Computed values

Compound  System  Method  Remark  Energy of desorption [eV]
otherwise adsorbate-free AlSb(110) surface  reaction CH3* → CH3(g) (desorption of a radical) at a surface Al atom, next to an unterminated Sb atom, 1.61 nm² supercell  HSE06-D3(BJ)//r²SCAN+rVV10  not checked against measurements  1.87